Calculated properties

CsNaPtAs2 (Cmcm), (100) surface, 13.6 Å film; AM05; ionization potential (IP) 2.43 eV
In$_{2}$S$_{3}$ (Cmc2$_{1}$, no. 36), two-dimensional structure, 1-layer; r²SCAN+D3(BJ)-ATM; ionization potential (IP) 7.09 eV
ReWTaS$_{6}$ (Cm, no. 8), two-dimensional structure, 1-layer; HSE06+D3(BJ); ionization potential (IP) 6.15 eV
LiPoO$_{2}$Br (P2$_{1}$/m, no. 11), (001)-oriented surface, t$_{film}$ = 7.2 Å; DFT (PBEsol); ionization potential (IP) 5.84 eV
InGaS2 (C2/c), (001) surface, 11.9 Å film; DFT (PBEsol); ionization potential (IP) 4.81 eV
In$_{2}$ScYN$_{4}$ (I$\bar{4}$m2, no. 119), (100)-oriented surface, t$_{film}$ = 11.8 Å; HSE06 hybrid DFT; ionization potential (IP) 4.33 eV
Zr$_{2}$N$_{2}$O (C2/m, no. 12), (010)-oriented surface, t$_{film}$ = 6.4 Å; r2SCAN meta-GGA; ionization potential (IP) 4.49 eV
PdNa$_{2}$H$_{4}$ (I4/mmm, no. 139), (100)-oriented surface, t$_{film}$ = 13.1 Å; HISS; ionization potential (IP) 7.04 eV
TiLiRb$_{2}$Cl$_{6}$ (P$\bar{3}$m1, no. 164), (10$\bar{1}$0)-oriented surface, t$_{film}$ = 6.0 Å; r2SCAN meta-GGA; ionization potential (IP) 3.99 eV
NbAl$_{2}$KO$_{6}$ (C2/c, no. 15), (001)-oriented surface, t$_{film}$ = 5.7 Å; DFT (PBEsol); ionization potential (IP) 5.98 eV
Pb$_{5}$S$_{4}$Se (I4/m, no. 87), (100)-oriented surface, t$_{film}$ = 9.4 Å; DFT (PBEsol); ionization potential (IP) 4.53 eV
Cd$_{2}$MgSSe$_{2}$ (Immm, no. 71), (100)-oriented surface, t$_{film}$ = 7.8 Å; BLYP; ionization potential (IP) 4.85 eV